Calculated properties

Task: estimate the r2SCAN-D4//ωB97X-D3(BJ) result for the gas-phase dissociative ionization e⁻ + AlF2Br → AlF2 + Br⁺ + 2 e⁻ (remark: not checked against measurements).
Answer: 0 K thermochemical threshold energy 16.04 eV

Q: What does r2SCAN-D4//ωB97X-D3(BJ) give for the gas-phase dissociative electron attachment e⁻ + RuCp(dmpd) → Ru(dmpd)⁻ + Cp (dmpd: 2,4-dimethylpentadienyl) (remark: not checked against measurements)?
A: The 0 K thermochemical threshold energy is 4.49 eV.

Task: estimate the B2GP-PLYP-D3(BJ)//ωB97X-D3(BJ) result for gas-phase negative ion formation via e⁻ + OsF₄ → OsF₃⁻ + F (remark: not checked against measurements; a ground state's spin is unsure).
Answer: 0 K thermochemical threshold energy 1.62 eV

Q: What does PBE0-D3(BJ)//ωB97X-D3(BJ) give for the gas-phase dissociative ionization e⁻ + iPr-amd → CH3CHNC(CH3)NCH(CH3)2⁺ + CH3 + 2 e⁻ (parent molecule: the neutral radical of the N,N'-diisopropylacetamidinato ligand) (remark: not checked against measurements)?
A: The 0 K thermochemical threshold energy is 8.95 eV.

Q: What does ωB97M-V//ωB97X-D3(BJ) give for dissociative electron attachment to gas-phase LaS yielding S⁻ and La (remark: not checked against measurements; includes a large, rough spin-orbit shift; an atom's spin-orbit lowering may be too small)?
A: The 0 K thermochemical threshold energy is 3.48 eV.

Task: estimate the ωB97M-V//ωB97X-D3(BJ) result for the gas-phase dissociative ionization e⁻ + Al(NEtMe)3 → Al(NEtMe)2⁺ + NEtMe + 2 e⁻ (remark: not checked against measurements).
Answer: 0 K thermochemical threshold energy 9.53 eV

Task: estimate the r2SCAN-D4//ωB97X-D3(BJ) result for the gas-phase ion-pair process e⁻ + Pt(OH)₂ → Pt(OH)⁺ + OH⁻ + e⁻ (remark: not checked against measurements; a ground state's spin is unsure).
Answer: 0 K thermochemical threshold energy 11.38 eV

Task: estimate the B2GP-PLYP-D3(BJ)//ωB97X-D3(BJ) result for the gas-phase DEA pathway of TiCl(NH₂)₂ with TiCl(NH₂)⁻ as the ionic fragment and NH₂ as the neutral fragment (remark: not checked against measurements; spin-contaminated).
Answer: 0 K thermochemical threshold energy 3.35 eV

Q: What does B2GP-PLYP-D3(BJ)//ωB97X-D3(BJ) give for the gas-phase dissociative ionization e⁻ + Fe(C2H4)(CO)4 → Fe(CO)4⁺ + C2H4 + 2 e⁻ (remark: not checked against measurements; the double hybrid and the other functionals disagree; a ground state's spin is unsure)?
A: The 0 K thermochemical threshold energy is 10.15 eV.

Q: What does r2SCAN-D4//ωB97X-D3(BJ) give for the ionizing collision of an electron with a free ZrH₂ molecule producing ZrH + H⁺ + 2e (remark: not checked against measurements; a ground state's spin is unsure)?
A: The 0 K thermochemical threshold energy is 16.48 eV.

Q: What does B2GP-PLYP-D3(BJ)//ωB97X-D3(BJ) give for dissociative electron attachment to gas-phase CrOF₃ yielding F⁻ and CrOF₂ (remark: not checked against measurements; spin-contaminated)?
A: The 0 K thermochemical threshold energy is -0.43 eV.

Task: estimate the ωB97M-V//ωB97X-D3(BJ) result for the gas-phase dissociative electron attachment e⁻ + CuCp(NMe3) → Cu(NMe3)⁻ (as loosely held pieces) + Cp (remark: not checked against measurements).
Answer: 0 K thermochemical threshold energy 2.64 eV